Calculations on Pd3Sb (Pm-3m, no. 221) with r2SCAN yield a bulk elastic modulus of 159 GPa.

With r2SCAN+U, we obtain for Mg35Mn4GeO40 (Cm) a bulk elastic modulus of 159 GPa.

Calculations on Mn4FeB5 (Pnma, no. 62) with r2SCAN yield a bulk elastic modulus of 257 GPa.

With r2SCAN, we obtain for Ir4Zn2GaSi (R-3m) a bulk elastic modulus of 257 GPa.